DFT results

r2SCAN+rVV10 gives Cs(NH3)OH in C2/m, No. 12 an average volume of cesium atoms by Bader partitioning of 35.6 Å^3, an average volume of oxygen atoms by Bader partitioning of 18.6 Å^3, an average volume of nitrogen atoms by Bader partitioning of 18.8 Å^3 and an average volume of hydrogen atoms by Bader partitioning of 3.0 Å^3.
r²SCAN predicts that HfTi4Rh5 intermetallic in P4/mmm, No. 123 has an average volume of hafnium atoms by Bader partitioning of 14.1 Å^3, an average volume of titanium atoms by Bader partitioning of 9.4 Å^3 and an average volume of rhodium atoms by Bader partitioning of 20.1 Å^3.
r2SCAN+rVV10 predicts that BaYAuTe2S in Cmcm, No. 63 has an average volume of barium atoms by Bader partitioning of 26.8 Å^3, an average volume of yttrium atoms by Bader partitioning of 15.7 Å^3, an average volume of gold atoms by Bader partitioning of 24.4 Å^3, an average volume of tellurium atoms by Bader partitioning of 39.4 Å^3 and an average volume of sulfur atoms by Bader partitioning of 26.0 Å^3.
r²SCAN predicts that the lanthanum oxide La2O3 in R-3c, No. 167 has an average volume of lanthanum atoms by Bader partitioning of 19.7 Å^3 and an average volume of oxygen atoms by Bader partitioning of 16.2 Å^3.
r²SCAN gives AgIn5Sn intermetallic in C2/c, No. 15 an average volume of silver atoms by Bader partitioning of 21.0 Å^3, an average volume of indium atoms by Bader partitioning of 25.9 Å^3 and an average volume of tin atoms by Bader partitioning of 28.1 Å^3.
r²SCAN predicts that the copper gold silicide Cu2Au2Si in Fmm2, No. 42 has an average volume of copper atoms by Bader partitioning of 12.4 Å^3, an average volume of gold atoms by Bader partitioning of 20.4 Å^3 and an average volume of silicon atoms by Bader partitioning of 11.4 Å^3.
r2SCAN+rVV10 predicts that the zirconium antimonide ZrSb in P6_3/mmc, No. 194 has an average volume of zirconium atoms by Bader partitioning of 16.4 Å^3 and an average volume of antimony atoms by Bader partitioning of 34.2 Å^3.
r²SCAN predicts that Mg2NiGa intermetallic in P6_3/mmc, No. 194 has an average volume of magnesium atoms by Bader partitioning of 6.9 Å^3, an average volume of nickel atoms by Bader partitioning of 28.9 Å^3 and an average volume of gallium atoms by Bader partitioning of 23.3 Å^3.
r²SCAN gives Hf3TaSb in C2/m an average volume of hafnium atoms by Bader partitioning of 18.3 Å^3, an average volume of tantalum atoms by Bader partitioning of 22.6 Å^3 and an average volume of antimony atoms by Bader partitioning of 27.1 Å^3.
r²SCAN gives Pd2Pt3Zn2 intermetallic in C2/m, No. 12 an average volume of palladium atoms by Bader partitioning of 15.0 Å^3, an average volume of platinum atoms by Bader partitioning of 16.8 Å^3 and an average volume of zinc atoms by Bader partitioning of 10.7 Å^3.
r2SCAN+rVV10 gives PbCl3F4 in P-1, No. 2 an average volume of lead atoms by Bader partitioning of 13.1 Å^3, an average volume of chlorine atoms by Bader partitioning of 28.1 Å^3 and an average volume of fluorine atoms by Bader partitioning of 15.1 Å^3.
r²SCAN gives Sc5GeSe5 in C2/m an average volume of scandium atoms by Bader partitioning of 11.1 Å^3, an average volume of germanium atoms by Bader partitioning of 30.5 Å^3 and an average volume of selenium atoms by Bader partitioning of 31.4 Å^3.
r²SCAN predicts that the nickel manganese telluride NiMn2Te4 in C2/m, No. 12 has an average volume of nickel atoms by Bader partitioning of 12.9 Å^3, an average volume of manganese atoms by Bader partitioning of 12.8 Å^3 and an average volume of tellurium atoms by Bader partitioning of 31.8 Å^3.
r²SCAN predicts that Mg3InGa3 intermetallic in C2/m, No. 12 has an average volume of magnesium atoms by Bader partitioning of 7.9 Å^3, an average volume of indium atoms by Bader partitioning of 31.6 Å^3 and an average volume of gallium atoms by Bader partitioning of 30.8 Å^3.
r²SCAN predicts that KBi(IO3)3(OH) in P-1, No. 2 has an average volume of potassium atoms by Bader partitioning of 18.7 Å^3, an average volume of bismuth atoms by Bader partitioning of 18.2 Å^3, an average volume of hydrogen atoms by Bader partitioning of 2.6 Å^3, an average volume of iodine atoms by Bader partitioning of 16.7 Å^3 and an average volume of oxygen atoms by Bader partitioning of 16.0 Å^3.
r²SCAN predicts that La4Ni3Pt intermetallic in Pmm2, No. 25 has an average volume of lanthanum atoms by Bader partitioning of 23.5 Å^3, an average volume of nickel atoms by Bader partitioning of 21.7 Å^3 and an average volume of platinum atoms by Bader partitioning of 28.3 Å^3.
r2SCAN+rVV10 predicts that La2(C4O4)(SO4)2·4H2O in P2_1/c, No. 14 has an average volume of lanthanum atoms by Bader partitioning of 17.5 Å^3, an average volume of hydrogen atoms by Bader partitioning of 2.0 Å^3, an average volume of carbon atoms by Bader partitioning of 7.2 Å^3, an average volume of sulfur atoms by Bader partitioning of 3.4 Å^3 and an average volume of oxygen atoms by Bader partitioning of 15.7 Å^3.
r²SCAN gives Sc5Ga3Al intermetallic in P6_3/mcm, No. 193 an average volume of scandium atoms by Bader partitioning of 12.8 Å^3, an average volume of gallium atoms by Bader partitioning of 30.1 Å^3 and an average volume of aluminum atoms by Bader partitioning of 23.0 Å^3.
r2SCAN+U gives Ba3Cu3Sc4O12 in I4/mcm an average volume of barium atoms by Bader partitioning of 23.1 Å^3, an average volume of copper atoms by Bader partitioning of 10.6 Å^3, an average volume of scandium atoms by Bader partitioning of 8.2 Å^3 and an average volume of oxygen atoms by Bader partitioning of 13.6 Å^3.
r²SCAN gives LaPt4In6 in I-42m an average volume of lanthanum atoms by Bader partitioning of 23.0 Å^3, an average volume of platinum atoms by Bader partitioning of 24.3 Å^3 and an average volume of indium atoms by Bader partitioning of 21.1 Å^3.
r²SCAN gives the calcium magnesium tungsten nitride CaMg2WN4 in Pmn2_1, No. 31 an average volume of calcium atoms by Bader partitioning of 12.9 Å^3, an average volume of magnesium atoms by Bader partitioning of 5.4 Å^3, an average volume of tungsten atoms by Bader partitioning of 12.2 Å^3 and an average volume of nitrogen atoms by Bader partitioning of 19.1 Å^3.
r2SCAN+rVV10 predicts that the rubidium mercury indium bromide RbHg2InBr8 in P-1, No. 2 has an average volume of rubidium atoms by Bader partitioning of 30.1 Å^3, an average volume of mercury atoms by Bader partitioning of 23.7 Å^3, an average volume of indium atoms by Bader partitioning of 15.1 Å^3 and an average volume of bromine atoms by Bader partitioning of 37.2 Å^3.
r²SCAN gives AgGa2Al6 in C2/c an average volume of silver atoms by Bader partitioning of 26.6 Å^3, an average volume of gallium atoms by Bader partitioning of 21.8 Å^3 and an average volume of aluminum atoms by Bader partitioning of 14.8 Å^3.
r²SCAN gives CoSc2IO8 in Cmmm, No. 65 an average volume of cobalt atoms by Bader partitioning of 8.5 Å^3, an average volume of scandium atoms by Bader partitioning of 8.4 Å^3, an average volume of iodine atoms by Bader partitioning of 8.3 Å^3 and an average volume of oxygen atoms by Bader partitioning of 12.9 Å^3.